crystal, system, method, remark, result
low-density amorphous InGaZnO₄ (5.24 g/cm³), "O atom (bonded to 1 In, 1 Ga and 1 Zn at 1.84 to 2.05 Å), defect-free quenched configuration #6", r2SCAN with semicore states, such values missed their lab check; a learned potential made the glass, oxygen-17 quadrupolar coupling C_Q 4.48 MHz
amorphous In-Ga-Zn oxide (In:Ga:Zn = 2:1:1), "O atom (bonded to 3 In; 1.61 Å from the defect) at interstitial H (charge -1; as a hydroxyl; nearest metals In at 2.8 Å, In at 2.8 Å, In at 2.9 Å, In at 3.0 Å and In at 3.1 Å)", HSE06 on r2SCAN geometries, "such values missed their lab check; a learned potential made the glass; it may ionize in a larger cell; metals trap two of the electrons, and in HSE06 such forms are almost never as stable as charge +1; includes a lasting rearrangement of the glass; the sign means little, as η is near 1", oxygen-17 quadrupolar coupling C_Q -2.82 MHz
"amorphous multicomponent oxide with In, Ga and Zn cations in a mole ratio of 2:2:1", "O atom (bonded to 1 In and 2 Ga; 3.10 Å from the defect) at interstitial H (charge -1; as H on metal; nearest metals In at 1.9 Å, In at 2.0 Å, Zn at 2.5 Å, Ga at 2.7 Å and Zn at 3.1 Å)", LAK on r2SCAN geometries, "such values missed their lab check; a learned potential made the glass; usually not the lowest form at this charge; includes a lasting rearrangement of the glass; the sign means little, as η is near 1", oxygen-17 quadrupolar coupling C_Q -3.91 MHz
amorphous In-Ga-Zn oxide (In:Ga:Zn = 1:2:1), "O atom (neighbours Ga at 1.81 Å (which has 4 O), Ga at 1.89 Å (5 O), Zn at 2.07 Å (5 O), Zn at 2.43 Å (5 O); 2.55 Å from the defect) at an O vacancy holding one H (charge -1; as H on metal; the missing O was bonded to 1 In, 2 Ga and 1 Zn; nearest metals Ga at 1.6 Å, In at 1.8 Å, Ga at 2.1 Å, Zn at 2.6 Å and Zn at 3.6 Å)", LAK on r2SCAN geometries, "such values missed their lab check; a learned potential made the glass; metals trap two of the electrons, and in HSE06 such forms are almost never as stable as charge +1", oxygen-17 quadrupolar coupling C_Q -4.52 MHz; electric-field-gradient (EFG) asymmetry η 0.84